Calculated properties

formula, space group, system, theory, remark, ΔE_sub [eV]
RbZn4As3, P4/mmm, "Te substituting for As (8-fold site), 1 in 12", SevenNet-0+D3(BJ) (machine-learned potential), -, 0.14
InGaAl2O6, #146, "tin replacing aluminum (site 2 of 2), on 1 of 8 sublattice sites", DFT (PBE), -, 5.33
In3GaTeSe3, #156, "bromine replacing tellurium, on 1 of 4 sublattice sites", r2SCAN+D3(BJ)-ATM+SOC, doubtful: it includes the strain energy of another functional's geometry, -0.04
In2NP, #160, "sulfur replacing nitrogen, on 1 of 7 sublattice sites", PBE+D3, doubtful: it includes the strain energy of another functional's geometry, -2.28
Ir2PtNiSi4, #6, "antimony replacing silicon (site 2 of 4), on 1 of 16 sublattice sites", vdW-DF2, doubtful: it includes the strain energy of another functional's geometry, 1.90
LaYO3, #156, "cadmium replacing yttrium, on 1 of 6 sublattice sites", DFT (PBE), doubtful: it includes the strain energy of another functional's geometry, 7.91
wurtzite BN, -, "silicon replacing nitrogen, -0.75% biaxial strain in the (0001) plane, 1/18 doping", DFT (PBEsol), -, 11.75
K3Ta2NbO9, #123, "chlorine replacing oxygen (site 2 of 4), on 1 of 36 sublattice sites", SevenNet-0 (machine-learned potential), -, 2.68
Ba3Zn3P2TeO14, P321, "Bi substituting for P, 1 in 4", PET-OMAD-S (machine-learned potential), -, 7.66
In3GaAs3Bi, #38, "selenium replacing arsenic (next to 2 Ga and 2 In), on 1 of 12 sublattice sites", DFT (PBEsol), -, -0.24
Ba2AlTaO6, #123, "cadmium replacing aluminum, on 1 of 4 sublattice sites", r2SCAN+D3(BJ), doubtful: it includes the strain energy of another functional's geometry, 5.74
TiTaRe2, Fm-3m, "W substituting for Ti, 1 in 8", DFT (PBE), -, 0.54
YSe, I4/mmm, "I substituting for Se, under -2.4% of biaxial strain in the (001) plane, 1 in 16", DFT-LDA, doubtful: it includes the strain energy of another functional's geometry, 2.46
Ge2Si4C, #8, "cobalt replacing silicon (site 1 of 8), on 1 of 16 sublattice sites", r2SCAN meta-GGA, -, 1.15
TiMoN2, #12, "vanadium replacing molybdenum (site 3 of 3), on 1 of 8 sublattice sites", r2SCAN meta-GGA, -, -1.24
GeBi2Te4, #166, "antimony replacing tellurium (3-fold site), on 1 of 16 sublattice sites", PET-MAD-S 1.6 (machine-learned potential), doubtful: it includes the strain energy of another functional's geometry, 0.74
Na3PaF8, #139, "strontium replacing sodium (site 1 of 2), on 1 of 6 sublattice sites", DFT (PBEsol), -, -1.94
TiMoS2Te2, #156, "bismuth replacing titanium, on 1 of 4 sublattice sites", DFT-LDA, doubtful: it includes the strain energy of another functional's geometry, 3.89
TiNbRu4Al2, R-3m, "Ta substituting for Nb, 1 in 4", DFT (PBE), -, -0.29
ZrTiN2, #166, "tungsten replacing zirconium, on 1 of 7 sublattice sites", DFT (PBEsol), -, 3.34
RbKTiCl6, F-43m, "Sb substituting for Ti, 1 in 4", WC, doubtful: it includes the strain energy of another functional's geometry, 4.96
Sc2Ge2S5, #164, "chlorine replacing sulfur (next to 3 Ge and 3 Sc), on 1 of 20 sublattice sites", rev-vdW-DF2, -, 0.62
HfZr3CN3, Pmmm, "W substituting for Hf, 1 in 4", r2SCAN meta-GGA, doubtful, 4.13
θ-Al2O3, #12, "silicon replacing aluminum (6-fold site), on 1 of 12 sublattice sites", vdW-DF-C09, doubtful: it includes the strain energy of another functional's geometry, 4.54